Simulation summary

Task: estimate the RPBE result for a 6-atom Ti cluster on bare TiN(111), ending in Ti (minimum-energy configuration found, non-reacted with the surface) (remark: the same calculation in r2SCAN+rVV10 missed its lab check; a larger cell may hold a lower, longer shape; the program warned about an electronic state; the slab's magnetism may be an artefact).
Answer: Eb/n relative to isolated adatoms (positive = attractive) 0.35 eV and detachment energy of one atom to an isolated adatom 0.26 eV